Calculated properties

crystal, symmetry, case, functional, work function [eV]
Au3La2Pd2(001) slab, "C2/m, #12", 13.4 Å film, DFT-HSE06, 4.28
Mo4Sc3(100) slab, "I4/mmm, #139", 7.9 Å film, DFT-r2SCAN, 3.46